DFT results

With DFT-HSE06, we obtain for Rb3PoF [Pm-3m] a computed bandgap energy of 2.37 eV.
Calculations on O₆PbSn₂Sr [I4̄2m] (ε_biax = +1.5% in the (100) plane) with DFT-r2SCAN yield a computed bandgap energy of 2.03 eV.